Computed values

1. Cl dopant at the O site of amorphous In-Zn-O with cation ratio In:Zn = 5:1, averaged over sites: HISS (remark: a learned potential made the glass; not checked against measurements; the sites that gave a value needn't be typical) O vacancy filling energy relative to ½Cl₂ (q = +2 empty, q = +1 filled, EF at the CBM, negative if exothermic) -2.11 eV, O vacancy filling energy relative to ½Cl₂ (q = 0 empty, q = +1 filled, EF at the CBM, negative if exothermic) -2.86 eV
2. F_O in low-density a-InGaZnO₄ (4.75 g/cm³), original O-site coordination: 1 Ga + 2 In at 1.82, 2.07 and 2.17 Å, respectively: HISS (remark: a learned potential made the glass; not checked against measurements; one site in one model) O vacancy filling energy relative to ½F₂ (q = 0 empty, q = +1 filled, EF at the CBM, negative if exothermic) -3.87 eV, O vacancy filling energy relative to ½F₂ (q = +2 empty, q = +1 filled, EF at the CBM, negative if exothermic) -6.64 eV
3. F dopant at the O site of amorphous In-Zn-O with cation ratio In:Zn = 1:1, on a fourfold-coordinated O site with In neighbors at 2.10, 2.14, 2.17 and 2.18 Å in the defect-free host: r2SCAN (remark: a learned potential made the glass; not checked against measurements; one site in one model) O vacancy filling energy relative to ½F₂ (q = 0 empty, q = +1 filled, EF at the CBM, negative if exothermic) -4.75 eV, O vacancy filling energy relative to ½F₂ (q = +2 empty, q = +1 filled, EF at the CBM, negative if exothermic) -3.79 eV
4. substitutional nitrogen impurity (N_O) in amorphous In-Ga-Zn-O of composition In:Ga:Zn = 5:1:6, original O-site coordination: 1 Ga + 2 In at 1.84, 2.06 and 2.16 Å, respectively: DD-PBE0 (remark: a learned potential made the glass; not checked against measurements, and a related check on crystals missed; one site in one model) O vacancy filling energy relative to ½N₂ (q = 0 empty, q = -1 filled, EF at the CBM, negative if exothermic) 1.00 eV, O vacancy filling energy relative to ½N₂ (q = +2 empty, q = -1 filled, EF at the CBM, negative if exothermic) -0.37 eV
5. Cl dopant at the O site of amorphous Ga-Zn-O with cation ratio Ga:Zn = 1:2, O site originally coordinated by Ga (1.89 Å) and three Zn (1.96, 2.01 and 2.02 Å): DD-PBE0 (remark: a learned potential made the glass; not checked against measurements; one site in one model) O vacancy filling energy relative to ½Cl₂ (q = 0 empty, q = +1 filled, EF at the CBM, negative if exothermic) -1.45 eV, O vacancy filling energy relative to ½Cl₂ (q = +2 empty, q = +1 filled, EF at the CBM, negative if exothermic) -2.98 eV
6. substitutional chlorine impurity (Cl_O) in amorphous In-Ga-Zn-O of composition In:Ga:Zn = 3:1:1, O site whose first coordination shell was Zn at 1.96, 2.06 and 2.14 Å plus In at 2.08 Å: HSE06 (relaxed in HSE06) (remark: a learned potential made the glass; not checked against measurements; one site in one model) O vacancy filling energy relative to ½Cl₂ (q = 0 empty, q = +1 filled, EF at the CBM, negative if exothermic) -1.90 eV, O vacancy filling energy relative to ½Cl₂ (q = +2 empty, q = +1 filled, EF at the CBM, negative if exothermic) -1.89 eV
7. N dopant at the O site of amorphous In-Ga-O with cation ratio In:Ga = 1:2, on a host O site, original nearest neighbours Ga (1.94 Å), Ga (1.97 Å) and In (2.19 Å): DD-PBE0 (remark: a learned potential made the glass; not checked against measurements, and a related check on crystals missed; one site in one model) O vacancy filling energy relative to ½N₂ (q = 0 empty, q = -1 filled, EF at the CBM, negative if exothermic) -0.21 eV, O vacancy filling energy relative to ½N₂ (q = +2 empty, q = -1 filled, EF at the CBM, negative if exothermic) -0.37 eV
8. F dopant at the O site of amorphous In-Ga-O with cation ratio In:Ga = 1:1, original O-site coordination: 1 Ga + 2 In at 1.83, 2.11 and 2.16 Å, respectively: DD-PBE0 (remark: a learned potential made the glass; not checked against measurements; one site in one model) O vacancy filling energy relative to ½F₂ (q = 0 empty, q = +1 filled, EF at the CBM, negative if exothermic) -4.11 eV, O vacancy filling energy relative to ½F₂ (q = +2 empty, q = +1 filled, EF at the CBM, negative if exothermic) -5.71 eV
9. substitutional fluorine impurity (F_O) in amorphous In-Ga-Zn-O of composition In:Ga:Zn = 1:4:1, threefold O site in the pristine host, with Ga at 1.91 Å, Zn at 1.92 Å and In at 2.44 Å: HSE06 (relaxed in HSE06) (remark: a learned potential made the glass; not checked against measurements; one site in one model) O vacancy filling energy relative to ½F₂ (q = 0 empty, q = +1 filled, EF at the CBM, negative if exothermic) -4.58 eV, O vacancy filling energy relative to ½F₂ (q = +2 empty, q = +1 filled, EF at the CBM, negative if exothermic) -4.41 eV
10. F dopant at the O site of amorphous In-Ga-O with cation ratio In:Ga = 2:1, on a host O site, original nearest neighbours Ga (1.86 Å), Ga (1.94 Å) and In (2.26 Å): DD-PBE0 (remark: a learned potential made the glass; not checked against measurements; one site in one model) O vacancy filling energy relative to ½F₂ (q = 0 empty, q = +1 filled, EF at the CBM, negative if exothermic) -4.90 eV, O vacancy filling energy relative to ½F₂ (q = +2 empty, q = +1 filled, EF at the CBM, negative if exothermic) -3.92 eV
11. N dopant at the O site of amorphous In-Zn-O with cation ratio In:Zn = 1:3, on a fourfold-coordinated O site with Zn neighbors at 1.92, 1.96, 1.99 and 2.02 Å in the defect-free host: DD-PBE0 (remark: a learned potential made the glass; not checked against measurements, and a related check on crystals missed; one site in one model) O vacancy filling energy relative to ½N₂ (q = 0 empty, q = -1 filled, EF at the CBM, negative if exothermic) 0.87 eV, O vacancy filling energy relative to ½N₂ (q = +2 empty, q = -1 filled, EF at the CBM, negative if exothermic) 0.98 eV
12. N dopant at the O site of amorphous In-Zn-O with cation ratio In:Zn = 2:1, O site originally coordinated by three In at 2.09, 2.22 and 2.25 Å and one Zn at 2.47 Å: r2SCAN (remark: a learned potential made the glass; not checked against measurements, and a related check on crystals missed; one site in one model; includes a lasting rearrangement of the glass) O vacancy filling energy relative to ½N₂ (q = 0 empty, q = -1 filled, EF at the CBM, negative if exothermic) 0.97 eV, O vacancy filling energy relative to ½N₂ (q = +2 empty, q = -1 filled, EF at the CBM, negative if exothermic) 2.80 eV
13. substitutional fluorine impurity (F_O) in amorphous In-Ga-Zn-O of composition In:Ga:Zn = 1:2:1, on a host O site, original nearest neighbours Zn (1.87 Å), Zn (1.91 Å) and In (1.99 Å): DD-PBE0 (remark: a learned potential made the glass; not checked against measurements; one site in one model) O vacancy filling energy relative to ½F₂ (q = 0 empty, q = +1 filled, EF at the CBM, negative if exothermic) -3.23 eV, O vacancy filling energy relative to ½F₂ (q = +2 empty, q = +1 filled, EF at the CBM, negative if exothermic) -5.25 eV
14. substitutional fluorine impurity (F_O) in amorphous In-Ga-Zn-O of composition In:Ga:Zn = 4:1:1, on a host O site, original nearest neighbours Ga (1.85 Å), Ga (1.87 Å) and In (2.13 Å): r2SCAN (remark: a learned potential made the glass; not checked against measurements; one site in one model) O vacancy filling energy relative to ½F₂ (q = 0 empty, q = +1 filled, EF at the CBM, negative if exothermic) -4.92 eV, O vacancy filling energy relative to ½F₂ (q = +2 empty, q = +1 filled, EF at the CBM, negative if exothermic) -3.83 eV
15. F on O's site in amorphous In-Ga-Zn oxide (In:Ga:Zn = 1:1:2), at an O site originally bonded to Zn at 1.92 Å, Zn at 1.95 Å, In at 2.11 Å: DD-PBE0 (remark: a learned potential made the glass; not checked against measurements; one site in one model) O vacancy filling energy relative to ½F₂ (q = 0 empty, q = +1 filled, EF at the CBM, negative if exothermic) -3.77 eV, O vacancy filling energy relative to ½F₂ (q = +2 empty, q = +1 filled, EF at the CBM, negative if exothermic) -4.82 eV
16. F dopant at the O site of amorphous In-Zn-O with cation ratio In:Zn = 1:2, averaged over sites: HSE06 (relaxed in HSE06) (remark: a learned potential made the glass; not checked against measurements; the sites that gave a value needn't be typical) O vacancy filling energy relative to ½F₂ (q = 0 empty, q = +1 filled, EF at the CBM, negative if exothermic) -4.34 eV
17. N dopant at the O site of amorphous In-Zn-O with cation ratio In:Zn = 1:5, on a fourfold-coordinated O site with Zn neighbors at 1.93, 1.99, 2.04 and 2.07 Å in the defect-free host: HISS (remark: a learned potential made the glass; not checked against measurements, and a related check on crystals missed; one site in one model) O vacancy filling energy relative to ½N₂ (q = 0 empty, q = -1 filled, EF at the CBM, negative if exothermic) 0.34 eV, O vacancy filling energy relative to ½N₂ (q = +2 empty, q = -1 filled, EF at the CBM, negative if exothermic) 0.75 eV
18. substitutional chlorine impurity (Cl_O) in amorphous In-Ga-Zn-O of composition In:Ga:Zn = 2:1:2, O site with bonds of 1.88 Å to Zn, 2.07 Å to Ga, and 2.16 and 2.34 Å to In before substitution: r2SCAN (remark: a learned potential made the glass; not checked against measurements; one site in one model) O vacancy filling energy relative to ½Cl₂ (q = 0 empty, q = +1 filled, EF at the CBM, negative if exothermic) -2.18 eV, O vacancy filling energy relative to ½Cl₂ (q = +2 empty, q = +1 filled, EF at the CBM, negative if exothermic) -1.31 eV
19. O-site F dopant in a-Ga₂O₃, O site, d(Ga–O) = 1.86, 1.89, 1.96 Å in the defect-free cell: HSE06 (relaxed in HSE06) (remark: a learned potential made the glass; not checked against measurements; one site in one model) O vacancy filling energy relative to ½F₂ (q = 0 empty, q = +1 filled, EF at the CBM, negative if exothermic) -3.83 eV
20. substitutional nitrogen impurity (N_O) in amorphous In-Ga-Zn-O of composition In:Ga:Zn = 2:1:1, original O-site coordination: 1 Ga + 2 In at 1.87, 2.10 and 2.25 Å, respectively: HSE06 (relaxed in HSE06) (remark: a learned potential made the glass; not checked against measurements, and a related check on crystals missed; one site in one model) O vacancy filling energy relative to ½N₂ (q = 0 empty, q = -1 filled, EF at the CBM, negative if exothermic) 0.30 eV, O vacancy filling energy relative to ½N₂ (q = +2 empty, q = -1 filled, EF at the CBM, negative if exothermic) 0.50 eV
21. substitutional fluorine impurity (F_O) in amorphous In-Ga-Zn-O of composition In:Ga:Zn = 4:2:3, on a fourfold-coordinated O site with In neighbors at 2.09, 2.19, 2.24 and 2.28 Å in the defect-free host: DD-PBE0 (remark: a learned potential made the glass; not checked against measurements; one site in one model) O vacancy filling energy relative to ½F₂ (q = +2 empty, q = +1 filled, EF at the CBM, negative if exothermic) -4.54 eV
22. substitutional nitrogen impurity (N_O) in amorphous In-Ga-Zn-O of composition In:Ga:Zn = 1:1:4, original O-site coordination: 1 Ga + 2 Zn at 1.82, 1.90 and 1.94 Å, respectively: HISS (remark: a learned potential made the glass; not checked against measurements, and a related check on crystals missed; one site in one model) O vacancy filling energy relative to ½N₂ (q = 0 empty, q = -1 filled, EF at the CBM, negative if exothermic) -0.23 eV, O vacancy filling energy relative to ½N₂ (q = +2 empty, q = -1 filled, EF at the CBM, negative if exothermic) -1.32 eV
23. F on O's site in amorphous In-Ga oxide (In:Ga = 3:1), at an O site originally bonded to Ga at 1.82 Å, In at 2.23 Å, In at 2.24 Å: HISS (remark: a learned potential made the glass; not checked against measurements; one site in one model) O vacancy filling energy relative to ½F₂ (q = 0 empty, q = +1 filled, EF at the CBM, negative if exothermic) -4.48 eV, O vacancy filling energy relative to ½F₂ (q = +2 empty, q = +1 filled, EF at the CBM, negative if exothermic) -5.41 eV
24. N dopant at the O site of amorphous Ga-Zn-O with cation ratio Ga:Zn = 2:1, O site, d(Ga–O) = 1.85, 1.90, 1.90 Å in the defect-free cell: r2SCAN (remark: a learned potential made the glass; not checked against measurements, and a related check on crystals missed; one site in one model) O vacancy filling energy relative to ½N₂ (q = 0 empty, q = -1 filled, EF at the CBM, negative if exothermic) -0.57 eV, O vacancy filling energy relative to ½N₂ (q = +2 empty, q = -1 filled, EF at the CBM, negative if exothermic) -1.59 eV